First-principles data

When W on Hf's site next to interstitial H in monoclinic HfO2 (space group P21/c) (charge 0, spin 1/2, about C1 symmetry, nucleus: Hf with 7 O at 2.04 to 2.26 Å, 3.34 Å from the atom with the most spin) is calculated with DD-PBE0 on HSE06 geometries, the net spin within the atom's Voronoi cell is 0.006 electrons.